Simulation summary

Formula, Symmetry, Case, Theory, γ_surf [J m⁻²]
orthorhombic ZnSb, Pbca, "(010) surface, 11.7 Å film", LDA, 0.51